Compound, Space group, System, Functional, Result
LiBa3RuO6, R-3c, -, DFT (r2SCAN), theoretical density 6.00 g/cm^3; energy relative to the most stable decomposition products -36 meV per atom; cohesive energy per atom 5.20 eV/atom
YBiO₄, P2₁/c, -, DFT (r2SCAN), theoretical density 7.59 g/cm^3; cohesive energy per atom 5.13 eV/atom
Cu₂Ge₂Te₃, P1, -, r2SCAN+rVV10, theoretical density 6.01 g/cm^3; energy relative to the most stable decomposition products 29 meV per atom; cohesive energy per atom 3.48 eV/atom
Bi₂ZrSnS₆, P2₁/m, -, r2SCAN+rVV10, theoretical density 5.39 g/cm^3; energy relative to the most stable decomposition products 20 meV per atom; cohesive energy per atom 4.16 eV/atom
GaSnNO₄, Pc, -, r2SCAN+rVV10, theoretical density 5.22 g/cm^3; energy relative to the most stable decomposition products 54 meV per atom; cohesive energy per atom 4.82 eV/atom
Ni14O13F2, R-3m, -, r2SCAN+U+rVV10, theoretical density 6.59 g/cm^3; energy relative to the most stable decomposition products 14 meV per atom
CuNbO₃(CO₂), P1̄, NM calculation, r2SCAN+rVV10, theoretical density 3.70 g/cm^3; cohesive energy per atom 5.92 eV/atom
RuCuZn₂, Cmcm, -, DFT (r2SCAN), theoretical density 9.53 g/cm^3; energy relative to the most stable decomposition products 50 meV per atom; cohesive energy per atom 3.37 eV/atom; DOS(EF) 0.37 per eV per atom
CaLaNiN₂, I4mm, -, DFT (PBEsol), theoretical density 5.56 g/cm^3; energy relative to the most stable decomposition products 65 meV per atom; DOS(EF) 0.65 per eV per atom
Be₃Bi₂P₄, P1, -, r2SCAN+rVV10, theoretical density 5.22 g/cm^3; energy relative to the most stable decomposition products 69 meV per atom; cohesive energy per atom 3.66 eV/atom; DOS(EF) 0.06 per eV per atom
Ni₂HfO₄, Cmmm, -, r2SCAN+U, theoretical density 7.56 g/cm^3; energy relative to the most stable decomposition products 243 meV per atom
Ba2Sr2Ag2PbBi2Te6, R-3m, -, r2SCAN+rVV10, theoretical density 6.26 g/cm^3; energy relative to the most stable decomposition products 68 meV per atom; cohesive energy per atom 3.66 eV/atom; DOS(EF) 0.03 per eV per atom